Calculated properties

Within r²SCAN, CuLiS3U (Cmcm) is found to have a cell volume per atom of 20.4 Å3/atom.